Computed values

[r2SCAN] trigonal GaNTiV(10-11) (P-3m1, trigonal): surface energy = 1.95 J/m^2
[r2SCAN] BaAg2Te2 (Pnma), (011) surface: surface energy = 0.42 J/m^2
[r2SCAN+U] tetragonal CrGaNiO4(1 1 0) (P4_122, tetragonal) (remark: may be polar): surface energy = 2.01 J/m^2
[r2SCAN] orthorhombic NNd3Te3(1 0 1) (Pnma, orthorhombic): surface energy = 0.33 J/m^2
[r2SCAN] orthorhombic N2Pb3Sr7(0 2 1) (Pmna, orthorhombic): surface energy = 0.67 J/m^2
[r2SCAN] orthorhombic AsPSnZn(1 0 1) (I2_12_12_1, orthorhombic): surface energy = 0.79 J/m^2
[r2SCAN] orthorhombic YMnO3 (Pnma), (301) surface (remark: may be polar): surface energy = 1.32 J/m^2
[r2SCAN] Ba3Nb5O15 (P4/mbm), (111) surface: surface energy = 1.06 J/m^2
[r2SCAN] orthorhombic Ba2Lu2O5(0 1 1) (Ima2, orthorhombic) (remark: may be polar): surface energy = 1.10 J/m^2
[r2SCAN] Co3InN (Pm-3m), (211) surface: surface energy = 1.64 J/m^2
[r2SCAN] Ti4SnN3 (P63/mmc), (0001) surface: surface energy = 1.42 J/m^2
[r2SCAN+rVV10] K2SnTe2 (Cmc21), (130) surface (remark: perhaps lowered by a distortion): surface energy = 0.30 J/m^2
[PBEsol] orthorhombic NbSnTi2(1 1 0) (Cmcm, orthorhombic): surface energy = 1.70 J/m^2
[r2SCAN] tetragonal BaCuFSe(1 0 2) (P4/nmm, tetragonal): surface energy = 0.44 J/m^2
[r2SCAN+rVV10] monoclinic Ta5W(2 0 -1) (C2/m, monoclinic): surface energy = 3.06 J/m^2
[r2SCAN] monoclinic AgAs3Ge2(1 1 -1) (Cc, monoclinic): surface energy = 0.46 J/m^2
[r2SCAN] LaPdSi2 (Cmcm), (110) surface: surface energy = 1.26 J/m^2
[PBEsol] hexagonal Co2Hf3In3(11-20) (P-62m, hexagonal), ISPIN = 1: surface energy = 1.75 J/m^2
[r2SCAN] PrPd2Ga (Pnma), (101) surface: surface energy = 1.12 J/m^2
[r2SCAN+rVV10] monoclinic Al2Cl8Sn(1 0 -1) (C2/c, monoclinic): surface energy = 0.17 J/m^2
[r2SCAN+rVV10] rhombohedral In6O12W(0001) (R-3, rhombohedral): surface energy = 0.98 J/m^2
[r2SCAN] tetragonal CaIr2Zr2(1 1 4) (I4/mmm, tetragonal): surface energy = 1.21 J/m^2
[r2SCAN] monoclinic ordered MgGeAs0.5P1.5(1 0 1) (C2, monoclinic): surface energy = 0.80 J/m^2
[r2SCAN+rVV10] tetragonal AgCdCuSe4Sn(1 0 1) (I-4, tetragonal): surface energy = 0.48 J/m^2
[PBEsol] cubic Al5O8Zn(2 1 1) (F-43m, cubic): surface energy = 0.34 J/m^2
[r2SCAN] monoclinic ordered MgSiSb1.5P0.5(2 1 0) (C2, monoclinic): surface energy = 0.63 J/m^2
[r2SCAN] orthorhombic Ca2La2O5(2 0 1) (Cmce, orthorhombic): surface energy = 1.01 J/m^2
[r2SCAN] rhombohedral B6CdO18SnSr6(3-2-12) (R-3, rhombohedral): surface energy = 1.02 J/m^2
[r2SCAN] SrRh12B6 (R-3m), (10-11) surface: surface energy = 2.11 J/m^2
[r2SCAN] orthorhombic Ho2Rh3Sn5(0 2 1) (Cmc2_1, orthorhombic): surface energy = 1.13 J/m^2
[r2SCAN+U+rVV10] monoclinic F7HK2Ti(0 1 0) (P2_1/m, monoclinic): surface energy = 0.30 J/m^2
[r2SCAN] monoclinic HfO4Rb4(0 2 1) (P2_1/c, monoclinic): surface energy = 0.30 J/m^2